Computed values

Compound  System  Theory  Remark  Result
reaction AlH(CH3)2* → Al(CH3)2* + H* on Al-terminated RuAl(100) precovered with 1.9 chd per nm²  1.61 nm² cell, chd: 1,3-cyclohexadiene  rev-vdW-DF2  this method missed its lab check on clean surfaces' barriers; the program warned about an electronic state  transition-state energy relative to the adsorbed reactant 1.04 eV; Ea of the reverse step, with the products adsorbed apart as the reference 0.43 eV; saddle-point energy with respect to the gaseous reactant -1.02 eV
amorphous oxide of Ga and Zn in the atomic ratio 5:1  O atom (bonded to 3 Ga; to 2 Ga without the defect; 3.24 Å from the defect) at interstitial H (charge +1; as a hydroxyl; nearest metals Ga at 2.5 Å, Ga at 2.6 Å, Ga at 2.6 Å, Ga at 2.7 Å and Ga at 3.3 Å)  LAK on r2SCAN geometries  such values missed their lab check; a learned potential made the glass; includes a lasting rearrangement of the glass  ¹⁷O C_Q 5.30 MHz
amorphous Ga-Zn oxide (Ga:Zn = 1:5)  Ga atom (bonded to 4 O; 3.04 Å from the defect) at an O vacancy holding one H (charge -1; as H on metal; the missing O was bonded to 4 Zn; nearest metals Zn at 1.6 Å, Zn at 1.8 Å, Zn at 1.8 Å, Zn at 2.5 Å and Zn at 3.4 Å)  r²SCAN  not checked against measurements; a learned potential made the glass; metals trap two of the electrons, and in HSE06 such forms are almost never as stable as charge +1; without the cell's charged background, about 0.2 eV higher per unit of positive charge; with the core hole its sign may differ  Ga 1s binding energy shift in the initial-state approximation, relative to the Ga mean in the pristine film 0.09 eV; initial-state contribution to the Ga 1s binding energy shift, referenced to the same atom with no defect present 0.01 eV
InGaZnO₄ with an amorphous structure  reaction Ga-O + NH3 → Ga-NH2 + H-O of one molecule with one Ga-O bond, for cleavage of an individual 2 Å Ga–O bond chosen for a low-lying transition state, target Ga bearing 5 O, departing O shared by 2 Ga and 2 In at 93°, 100° and 121° to that bond  r2SCAN on r2SCAN+rVV10 geometries  barely checked against measurements; a learned potential made the glass; other bonds change too; probably about 0.2 eV too low, to judge by coupled cluster on molecules; the search is unsure in glasses with a metal; includes the molecule's move from another atom, where it may react more easily; the attacked bond doesn't fully break  ΔE‡ relative to the molecule's lowest minimum beside the bond 1.14 eV
surface reaction Si₃H₈* + Cl* ⟶ SiH₃SiH₂SiH₂* + HCl* over Si-terminated Mo₃Si(110) with 8.9 nm⁻² of preadsorbed Cl  supercell area of 1.35 nm²  optB88-vdW//rev-vdW-DF2  the same calculation in rev-vdW-DF2 missed its lab check on clean surfaces' barriers; the barrier may be too high, as the path starts above the reactants' lowest state; the layer rearranges into a higher form than its reference, and a lower one may exist; it binds differently on the clean surface  ETS(covered) − ETS(clean), both relative to the gas phase 5.32 eV
α-cristobalite SiO₂(101) surface with 4.9 single silanol groups/nm²  reaction In-O-H* + ZrCl4 → In-O-ZrCl3* + HCl (next cycle's ligand exchange; following O-H* + InMe3 → O-InMe2* + CH4 and then O-InMe2* + H2O → O-InMe(OH)* + CH4 and then O-InMe(OH)* + H2O → O-In(OH)2* + CH4; the grafted In is bonded to one O and one OH of the surface), cell area 1.63 nm²  RPBE//r2SCAN+rVV10  r2SCAN+rVV10 missed its lab check on barriers; a lower path may exist; the starting surface has a lower form  activation energy from the adsorbed state 1.07 eV; energy of the transition state with respect to the infinitely separated reactants 0.39 eV; Ea,rev (from adsorbed products) 0.03 eV; overall barrier for reaction and desorption, taken as the largest uphill energy difference from any earlier to any later state 1.07 eV
fluorinated rutile GeO2(110), with 5.6 terminal F and 5.6 bridging F per nm²  etch step *GeF + HF(g) → *GeF-F + H (on 1 O) (HF splitting its H-F bond), 1.07 nm² cell  RPBE//r2SCAN+rVV10  not checked against measurements; other bonds change too; sensitive to the slab's thickness  reaction energy from separated reactants to product 1.18 eV
reaction Hf(NH2)CpCl2* → Hf(NH2)CpCl* + Cl* on Hf/N-terminated HfN(100)  -  r2SCAN+rVV10//rev-vdW-DF2  this method puts whole depositions too far uphill  reaction energy at infinite separation of the adsorbed species 0.08 eV
CO group replacing one S atom in a suspended 1T-HfS₂ monolayer  -  dielectric-dependent range-separated hybrid r2SCAN  a charge is only barely stable  maximum stable defect charge q_max 2 e; most negative stable charge state -2 e
amorphous mixed oxide of indium, gallium and zinc in the atomic proportions 1:3:6  O atom (neighbours Ga at 1.93 Å (which has 4 O), Zn at 1.97 Å (4 O), Zn at 1.99 Å (3 O), In at 2.16 Å (5 O); 2.54 Å from the defect) at an O vacancy (charge +2; the missing O was bonded to 1 Ga and 3 Zn; nearest metals Zn at 2.0 Å, Zn at 2.5 Å, Zn at 2.8 Å, Zn at 2.8 Å and Ga at 3.0 Å)  LAK ΔSCF on r2SCAN geometries  not checked against measurements; a learned potential made the glass; includes a lasting rearrangement of the glass; without the cell's charged background, about 0.2 eV higher per unit of positive charge  O 1s BE shift vs. mean O BE of the defect-free film 1.18 eV
Al-N bond breaking by H2O, with assistance from NH₃, in the water-solvated Al(OH)₂(H₂O)-NHAl(OH)₂(H₂O) cluster model of AlN  microsolvated by 3 additional H2O, c(etchant) = 1 mol/L, bond hydrolysis  LC-ωPBE-D3(BJ)/SMD//B3LYP-D4  this method missed its lab check; includes the metal's uptake of water; the metal may hold too few waters; forms with a further bridge, which can be much lower, were left out  ΔG(separated reactants → TS) at 25 °C for Al–N rupture 28.3 kJ mol⁻¹; ΔG(separated reactants → product complex) at 25 °C -69.2 kJ mol⁻¹
HfO₂/GaAs(110) interface  Ga atom (bonded to 1 O at 2.04 Å and 3 As at 2.42 to 2.49 Å; 2.4 Å from the defect's centre; 1.1 Å into the GaAs from the interface) at an As dangling bond (backed by three Ga) (charge -1; 0.7 Å into the GaAs from the interface) in a stack  PBEsol ΔSCF on HSE06 geometries  atoms' shifts narrowly missed their lab check; one small model of the interface  EB(Ga 2p) − ⟨EB⟩(Ga 2p inside defect-free GaAs) -0.14 eV; ΔE_init(Ga 2p) relative to the mean binding energy inside defect-free GaAs -0.42 eV; Ga 2p CLS, final-state term (zero at the mean line inside defect-free GaAs) 0.28 eV